Calculated properties

## In2Ga4Te5Se (Cm), isolated sheet, number of layers: 1
DFT (LDA) results
hole effective mass mh* harmonically averaged over directions: 0.341 m₀

## Co7Pd (P-6m2), neutral Co vacancy (site 1 of 3), 24-atom cell
r2SCAN+rVV10 results
mean density of states in a window of roughly ±0.4 eV centred on EF: 0.809 states/eV per atom
spin polarisation near the Fermi level: -68.76 %
net spin magnetic moment per cell: 38.01 μB
maximum local spin moment: 2.010 μB